First-principles data

We ran LDA on B-site Be (site 2 of 2) in B4 Ba5 F2 O10 [C2/c] (1/8 substitution) and found that its total magnetic moment per cell is 1 Bohr magnetons and its maximum local spin moment is 0.407 Bohr magnetons.
We ran SCAN+rVV10 on Cu2 Mg4 Ni1 [R-3m] and found that its DOS near EF (about ±0.4 eV) is 0.374 states/eV per atom.
We ran r2SCAN+SOC on the (010) surface plane of Ge1 Se2 Te3 Y6 [C2/m] (thickness t = 12.4 Å) and found that its work function φ is 2.75 eV.
When ordered RuCo4In2.5Ga0.5 [I4/mmm] is calculated with r²SCAN (remark: doubtful: it includes the strain energy of another functional's geometry), the enthalpy of mixing ΔH_mix from the P4/mmm end members RuCo4Ga3 and RuCo4In3 is 11.65 meV atom⁻¹.
When Fe-site Co (site 3 of 6) in Fe6 Mn1 Ni8 Pt1 [I4mm] (Co doping level: 8.33%) is calculated with r²SCAN, the DOS near EF (about ±0.4 eV) is 0.622 states/eV per atom, the degree of spin polarisation around EF is -58.43 %, the total magnetic moment per cell is 53.72 Bohr magnetons and the maximum local spin moment is 3.548 Bohr magnetons.
We ran PBEsol on the (110) surface plane of Rh1 Ti2 [I4/mmm] (thickness t = 8.6 Å) and found that its DOS near EF (about ±0.2 eV) is 1.245 states/eV per atom.
When the (110) surface plane of Ge1 Pt1 Sn1 [F-43m] (thickness t = 4.4 Å) is calculated with WC, the DOS near EF (about ±0.2 eV) is 0.450 states/eV per atom.
We ran HISS+SOC on the (110) surface plane of Sb1 Te1 Y2 [P4/mmm] (thickness t = 9.2 Å) and found that its calculated band gap Eg is 0.00 eV.
When a 2D sheet of Cl2 Co2 O3 Te1 [P21/m] (2L) is calculated with r²SCAN, the net spin moment is 0.75 μB per atom.
When the (11-20) surface plane of Al2 Cu3 Pd4 [P-3m1] (thickness t = 8.4 Å) is calculated with r²SCAN, the average distance from each atom to its closest neighbor is 2.512 Å, the film thickness measured between the outermost atomic centers is 6.438 Å and the shortest interatomic distance is 2.425 Å.
When the neutral Fe vacancy in Co3 Fe2 [I4/mmm] (supercell of 25 atoms) is calculated with PBEsol, the DOS near EF (about ±0.4 eV) is 0.870 states/eV per atom, the degree of spin polarisation around EF is -57.50 %, the total magnetic moment per cell is 49.35 Bohr magnetons and the maximum local spin moment is 2.709 Bohr magnetons.
We ran MVS on ordered Zr0.5Ti0.5Se1.25Te0.75 [P1] and found that its DOS near EF (about ±0.4 eV) is 0.325 states/eV per atom.
We ran r²SCAN on the neutral Al vacancy in Al2 Ba1 Se2 Te2 [Cccm] (28-atom supercell, elemental reference states) and found that its defect formation enthalpy ΔHf is 3.85 eV.
We ran r²SCAN on the neutral Mn vacancy in Cu1 Mn1 Se3 Sr1 [Cmcm] (supercell of 36 atoms) and found that its DOS near EF (about ±0.4 eV) is 0.469 states/eV per atom, its degree of spin polarisation around EF is 57.35 %, its total magnetic moment per cell is 17.36 Bohr magnetons and its maximum local spin moment is 4.179 Bohr magnetons.
We ran rev-vdW-DF2 on the (10-10) surface of BaPt2CuGa4 [R-3m] (3.7 Å film) and found that its DOS near EF (about ±0.2 eV) is 0.575 states/eV per atom.
We ran LDA on Al1 Ir1 Mg1 Rh1 [F-43m] (remark: doubtful) and found that its DOS near EF (about ±0.4 eV) is 0.365 states/eV per atom.